When an ordered monolayer of the alcohol C12H26O (R-OH → RO* + ½ H2, R = dodecyl) on bare Al(111) (3.63 molecules per nm², 1 per cell) is calculated with rev-vdW-DF2 (remark: not checked against measurements), the work function of the uncoated surface is 4.30 eV.